Computed values

Task: estimate the r2SCAN result for CO4Si3 in Cmcm, orthorhombic.
Answer: formation energy -2.27 eV per atom

Task: estimate the r2SCAN result for Fe3Pt in P4/mbm, tetragonal.
Answer: formation energy -0.17 eV per atom

Task: estimate the r2SCAN result for Tl2ScGaSe4 in P2/m.
Answer: formation energy -1.02 eV per atom

Q: What does HSE06 give for Cu2Ni2SnZn3 in I-42d, tetragonal?
A: The formation energy is -0.15 eV per atom.

Q: What does r2SCAN+rVV10 give for CsN2V in Fd-3m, cubic?
A: The formation energy is -1.03 eV per atom.

Q: What does r2SCAN+U give for Ni9O14 in P-1, triclinic?
A: The formation energy is -0.90 eV per atom.

Q: What does r2SCAN+rVV10 give for Al2WN4 in R-3?
A: The formation energy is -1.10 eV per atom.

Q: What does HSEsol give for Cs12Sn3Te12Ti in P1, triclinic?
A: The formation energy is -1.02 eV per atom.

Task: estimate the r2SCAN result for Al7Ni6Ru2Si2 in P-3m1, trigonal.
Answer: formation energy -0.59 eV per atom

Q: What does r2SCAN give for cubic perovskite O3SrTa in Pm-3m, cubic?
A: The formation energy is -3.12 eV per atom.

Q: What does r2SCAN give for B2HfNi in Cmcm, orthorhombic?
A: The formation energy is -0.80 eV per atom.

In the lab, O5V2 (Pmmn) shows a formation enthalpy of -1600 kJ/mol, or -2.3 eV/atom (298 K).
Q: What does r2SCAN+U give for O5V2 in C2/m, monoclinic?
A: The formation energy is -2.29 eV per atom.

Q: What does r2SCAN+rVV10 give for OsSiSr in P4/nmm, tetragonal?
A: The formation energy is -0.44 eV per atom.

Task: estimate the r2SCAN result for B8Nb7Ru6 in Pm, monoclinic.
Answer: formation energy -0.58 eV per atom

Q: What does r2SCAN+U give for mullite-type Bi2Fe4O9?
A: The formation energy is -1.59 eV per atom.

Task: estimate the r2SCAN result for Ta2As in P4/nmm.
Answer: formation energy -0.41 eV per atom

Task: estimate the r2SCAN result for Cs2HfPtTe4 in P2/m, monoclinic.
Answer: formation energy -0.88 eV per atom

Task: estimate the r2SCAN result for Au9K2Mg in P2/m, monoclinic.
Answer: formation energy -0.32 eV per atom

Task: estimate the r2SCAN+rVV10 result for In3Te2 in R-3m, rhombohedral.
Answer: formation energy -0.34 eV per atom

Task: estimate the r2SCAN result for LuHf2Ta4N8 in Cmcm.
Answer: formation energy -1.49 eV per atom

Task: estimate the r2SCAN result for NaLa6Hf10Se6S20 in C2/m.
Answer: formation energy -2.00 eV per atom

Measurements on MgF2 (P42/mnm) find a formation enthalpy of -1124.2 kJ/mol (298 K).
Q: What does r2SCAN+rVV10 give for rutile MgF2 in P42/mnm?
A: The formation energy is -3.87 eV per atom.

Task: estimate the r2SCAN+rVV10 result for Be4SSe4Zn in P2_1, monoclinic.
Answer: formation energy -0.95 eV per atom

Q: What does r2SCAN+rVV10 give for LiTl2In3F12 in C2?
A: The formation energy is -2.65 eV per atom.